r²SCAN gives a Zn atom (bonded to 4 O; 2.44 Å from the defect) at interstitial H (charge -1; as H on metal; nearest metals Ga at 1.6 Å, Zn at 2.4 Å, Zn at 2.4 Å, Zn at 2.8 Å and In at 3.0 Å) in low-density amorphous structure of InGaZnO$_4$ at 5.24 grams per cubic centimetre (remark: such values missed their lab check; a learned potential made the glass; usually not the lowest form at this charge) a zinc-67 quadrupolar coupling C_Q of -15.3 MHz and an EFG asymmetry parameter η of 0.35.
HSE06 on r2SCAN geometries predicts that the (110) antiphase boundary in ZnTe [F-43m, no. 216] (after sliding sideways from the ideal structure, with 2×10²⁰ free holes per cm³) (remark: not checked against measurements; the cell has little or no gap) has a fault energy per unit area of 1186 mJ/m².
r2SCAN+rVV10 gives 5-atom Ag cluster on the Ti(0001) surface (unreacted with the surface) (remark: this method missed its lab check; the slab's magnetism may be an artefact) an energy of the heaped or upright form less the flat-lying form of 1.02 eV.
PBE0-D3(BJ)/SMD//B3LYP-D4 predicts that the aqueous cleavage of the Si-O bond of Si(OSiH3)3-OSiH3 (a cluster model of SiO2) by acid hydrolysis with H3O⁺ (3 further explicit waters, etchant at 1 mol/L, associative path) (remark: this method missed its lab check; the vibrations don't confirm a saddle; probably too high, as the hydronium must stay beside the bond) has a Δ‡G at 25 °C (greatest increase from the reactants or any preceding local minimum) of 100.8 kJ mol⁻¹ and a log10(k$_{Eyring}$/s⁻¹) per bond at 25 °C with 1 mol/L etchant of -4.9.
r²SCAN predicts that an O vacancy holding one H in amorphous In-Ga-Zn oxide (In:Ga:Zn = 1:3:2) (charge 0, with H bonded to Ga at 1.62 Å, Ga at 1.84 Å, and 2.83 Å from the nearest O) (remark: a learned potential made the glass) has a net Bader charge of H of -0.40 e.
r2SCAN ΔSCF on r2SCAN+rVV10 geometries predicts that an N atom (in C10H24MoN3; bonded to 2 C and Mo, and to Hf of the surface) of the adsorbed product of the step O-H* + Mo(NtBu)2(NMe2)2 → O-Mo(NtBu)2(NMe2)* + HNMe2 on hydroxyl-covered monoclinic HfO$_2$(-111) with OH densities of 2.3 nm⁻² (terminal) and 2.3 nm⁻² (bridging) (coverage 0.76 per nm²) (remark: not checked against measurements; the product may have lower forms) has a core-level N 1s binding-energy shift (relative to N bonded to 2 C and Mo in gaseous Mo(NtBu)2(NMe2)2) of 0.24 eV, an initial-state part of the N 1s shift (relative to N bonded to 2 C and Mo in gaseous Mo(NtBu)2(NMe2)2) of 1.21 eV and a final-state (screening) part of the N 1s shift (relative to N bonded to 2 C and Mo in gaseous Mo(NtBu)2(NMe2)2) of -0.97 eV.
RPBE//rev-vdW-DF2 predicts that the reaction 2 WOF4(g) + 3 SiHCl3(g) + 3 H2(g) → W(s) + WO2F2(g) + 3 SiF2(g) + 9 HCl(g) (remark: this method missed its lab check, putting depositions too far uphill) has a reaction energy (electronic) of 6.90 eV, a reaction free energy at 200 °C with each gas at 1 bar of 2.94 eV, a reaction free energy at 300 °C with each gas at 1 bar of 2.16 eV and a reaction free energy at 400 °C with each gas at 1 bar of 1.38 eV.
transition-state theory on r2SCAN+rVV10 (no better than guessing on published processes) gives the initial uptake of tetrakis(ethylmethylamido)hafnium with no inhibitor on bare Cu(111) versus bare amorphous Al2O3 (precursor at 10 Pa) (remark: this method missed its lab check on sticking probabilities; first steps on ideal surfaces, not a film's selectivity; one patch of a glass that a learned potential made; this approach missed its lab check on selectivity; uptake on Cu(111) may be too high; uptake on bare Al2O3 may be too high) a log10 of the uptake rate on Cu(111) over that on bare Al2O3 (150 °C) of 0.0, a log10 of the uptake rate on Cu(111) over that on bare Al2O3 (250 °C) of 0.0 and a log10 of the uptake rate on Cu(111) over that on bare Al2O3 (350 °C) of 0.0.
LDA predicts that In-substituted AlN in the layered hexagonal phase, kept flat, with In at 8.33% cation-site occupancy (clamped to the wurtzite phase's (0001) plane at -2% biaxial strain, one quasi-random Al44In4N48 cell) (remark: not checked against measurements) has an energy relative to the wurtzite film of 622.9 meV per formula unit.
r2SCAN+rVV10 predicts that monoclinic (P21/c) HfO$_2$ where Nb occupies 12.5% of the cation sites and N occupies 6.25% of the anion sites (stress-free, one quasi-random Hf28Nb4O60N4 cell) (remark: not checked against measurements) has a shortest pseudocubic lattice parameter of 5.076 angstrom, an intermediate pseudo-cubic cell parameter of 5.161 angstrom and a longest edge of the pseudocubic cell of 5.264 angstrom.
RPBE//r2SCAN+rVV10 gives the etch reaction LiF(s) + CH3OH(g) → Li(OCH3)(g) + HF(g) of LiF bulk [Fm-3m] (remark: only r2SCAN+rVV10 has a lab check's verdict) an overall ΔE per removed atom of 3.06 eV.
DLPNO-CCSD(T)/CBS//B3LYP-D4 plus ωB97M-V/SMD solvation gives the aqueous cleavage of the Si-O bond of Si(OH)3-OC2H5 (a cluster model of deposited SiO2) by F⁻ (3 further explicit waters, etchant at 1 mol/L, associative path) (remark: this method missed its lab check) a Gibbs free energy of association of the separated reactants into the reactant complex at 25 °C of 18.2 kJ mol⁻¹, a relative Gibbs energy of TS1 (Si-F formation, 25 °C, separated reactants taken as zero) of 42.0 kJ mol⁻¹, a ΔG$_{IM}$ relative to the sum of the isolated reactants (adduct intermediate, T = 25 °C) of 23.9 kJ mol⁻¹, a ΔG‡ of TS2 (Si–O scission with 2 H transfers, 25 °C) measured from the separated reactants of 77.8 kJ mol⁻¹ and a product-complex free energy at 25 °C, referenced to the free reactants of 25.0 kJ mol⁻¹.